When Si on Ge's site next to interstitial O in diamond-cubic Ge in Fd-3m (at the measured lattice, charge 0, atom: Ge with 1 O at 1.79 Å and 3 Ge at 2.42 Å, 1.8 Å from the defect) is calculated with r2SCAN meta-GGA, the ground-state partial charge on germanium from Bader analysis is 0.55 e and the Δq_Bader(Ge) relative to the pristine bulk is 0.55 e.

When aqueous-phase scission of the gallium–oxygen bond in Ga(OH)2(H2O)-OGa(OH)2(H2O) (a molecular model for Ga2O3) by the Cl⁻ ion (explicit solvation by 3 further H2O, 1 mol dm⁻³ etchant, mechanism in which the metal first coordinates the new ligand) is calculated with PBE0-D3(BJ)/SMD//B3LYP-D4 (remark: this method missed its lab check; the change with temperature is unreliable; the metal has fewer neighbors than in many solids, so may react far more easily than its film; the metal may hold too few waters; ωB97M-V's barriers on metals are below measured ones; forms with a further bridge, which can be much lower, were left out), the per-bond log10 TST rate (rate in s⁻¹) for 1 M etchant at T = 80 °C is 8.6.

We ran r²SCAN-D4//ωB97X-D3(BJ) on dissociative electron attachment to gas-phase ZrCl4(py) yielding Cl⁻ and ZrCl3(py) (py: pyridine) (remark: not checked against measurements) and found that its thermodynamic threshold energy at 0 K is 1.02 eV.

When N in place of one Si atom 5.1 Å below the Si-terminated C49-TiSi2(021) surface (axes a < c < b, N relaxes off the site) is calculated with BEEF-vdW on rescaled rev-vdW-DF2 geometries (remark: the same calculation in rev-vdW-DF2 missed its lab check on pure metals; the real surface would probably be partly covered by its own adatoms), the substitution energy E_sub with NH3 gas minus 3/2 H2 as the N reservoir and solid Si as the Si reservoir is 3.03 eV.

When the hafnium–hydrogen complex (Hf_Si–H_i) in low quartz (silica) (charge 0, spin 1/2, about C1 symmetry, nucleus: O with 1 Si at 1.60 Å and 1 Hf at 1.92 Å, 2.3 Å from the atom with the most spin) is calculated with PBEsol on HSE06 geometries (remark: this charge is never the stable one), the ¹⁷O isotropic hyperfine coupling constant is -40.2 MHz, the b(¹⁷O) in A∥ = a + 2b is -7.08 MHz, the ¹⁷O quadrupole coupling constant is -2.67 MHz and the spin density integrated over the atom's Voronoi cell is 0.045 electrons.

When Rh(hfac) adsorbed on Rh(211) (hfac: hexafluoroacetylacetonate) is calculated with r²SCAN+rVV10//rev-vdW-DF2 (remark: the same calculation in rev-vdW-DF2 missed its lab check; the slab's lower magnetic state isn't used), the ΔEf (vs. Rh(s), H2O(g), CH4(g), HF(g), H2(g)) is 8.67 eV.

We ran r²SCAN+rVV10//rev-vdW-DF2 on the reaction NbCp(CO)4(g) + 2 SiH3N(CH3)2(g) → NbSi2(s) + 2 CH3NCH2(g) + 5/3 CH3CCH(g) + 4 CO(g) + 19/6 H2(g) (remark: this method missed its lab check, putting depositions too far uphill) and found that its reaction energy (electronic) is 7.62 eV, its Gibbs free energy change at 200 °C for gaseous reactants and products each at 1 bar is 1.74 eV, its Gibbs free energy change at 300 °C for gaseous reactants and products each at 1 bar is 0.65 eV and its Gibbs free energy change at 400 °C for gaseous reactants and products each at 1 bar is -0.43 eV.

When Al(EtCp)Cl adsorbed on Al/Ir-terminated IrAl(110) is calculated with rev-vdW-DF2 (remark: this method missed its lab check), the formation energy referenced to solid Al and gas-phase CH4, HCl and H2 is 2.61 eV.

We ran r²SCAN + SOC + Boltzmann transport with a constant mean free path on orthorhombic ZrNiH3 in Cmcm (crystal structure from r2SCAN, cell edges a, c, b in order of increasing length) (remark: the same calculation in r2SCAN missed its lab check) and found that its 1/(e·abs(mean RH)) at 295 K is 7.26 ×10²² cm⁻³ and its Hall mobility per nm of mean free path at 295 K is 0.597 cm²/(V s).

We ran RPBE//rev-vdW-DF2 on the reaction Ir(CH2CHCH2)2* → Ir(CH2CHCH2)(CH2CHCH)* + H* on Ir(111) (remark: this method puts whole depositions too far uphill) and found that its reaction energy for separately adsorbed reactants and products is -0.25 eV.

When the 14 O atoms (those within 4 Å of the defect) at interstitial H (charge -1; as H on metal; nearest metals Ga at 1.7 Å, Zn at 1.9 Å, Ga at 2.4 Å, Ga at 2.6 Å and Ga at 3.2 Å) in a-InGaZnO4 cooled at a rate of 3 × 10¹² K/s is calculated with r2SCAN meta-GGA (remark: not checked against measurements; a learned potential made the glass; usually not the lowest form at this charge; without the cell's charged background, about 0.2 eV higher per unit of positive charge), the average initial-state O 1s core-level binding energy shift relative to the same atoms in the defect-free structure is -0.20 eV.

We ran GGA-PBEsol on polar orthorhombic (Pca21) ZrO2 with Mg on 3.12% of the cation sites and compensating vacancies on 1.56% of the O sites ((111) film at -1% biaxial strain, one quasi-random Zr31MgO63 cell) (remark: not checked against measurements) and found that its lattice parameter a is 5.227 Å, its b lattice parameter is 5.038 Å and its c-axis lattice parameter is 5.064 Å.

We ran HSE06 on r²SCAN geometries on an O atom (bonded to 1 In and 2 Ga; 3.94 Å from the defect) at an O vacancy holding two H (charge +2; as one H on metal and a hydroxyl; the missing O was bonded to 1 Ga and 3 Zn; nearest metals Zn at 1.8 Å, Zn at 1.9 Å, Zn at 2.1 Å, Ga at 2.4 Å and In at 3.4 Å) in amorphous phase of In-Ga-Zn-O with 1:2:1 cation stoichiometry (remark: such values missed their lab check; a learned potential made the glass) and found that its C_Q (e²qQ/h) of ¹⁷O is 6.63 MHz.

When fluorite-type PtSn2 in Fm-3m (r2SCAN structure) is calculated with r²SCAN + SOC, the Sharvin conductance per unit area through the (001) plane is 0.449 ×10¹⁵ S/m², the Sharvin conductance per unit area through the (110) plane is 0.480 ×10¹⁵ S/m² and the Sharvin conductance per unit area through the (111) plane is 0.506 ×10¹⁵ S/m².

When the nitrogen–nitrogen complex (N_O–N_O) in alpha-alumina in R-3c (charge +1, spin 1/2, about C1 symmetry, nucleus: Al with 4 O at 1.76 to 2.22 Å and 2 N at 1.86 to 2.05 Å, 2.05 Å from the atom with the most spin) is calculated with r²SCAN on HSE06 geometries (remark: the sign means little, as η is near 1), the ²⁷Al CQ is 8.15 MHz.

When the etch step *Zr + *OH + HCl(g) → *Zr-Cl + H2O(g) (HCl turning OH into H2O; once the site has reacted with 1 HCl) on bare monoclinic ZrO2(-111) (1.33 nm² cell) is calculated with transition-state theory on HSE06-D3(BJ)//r²SCAN+rVV10 (remark: not checked against measurements; the products lie above the transition state), the log10(k/s⁻¹) from the adsorbed state at 25 °C is 11.5, the log10(k/s⁻¹) from the adsorbed state at 250 °C is 11.9 and the log10(k/s⁻¹) from the adsorbed state at 600 °C is 12.1.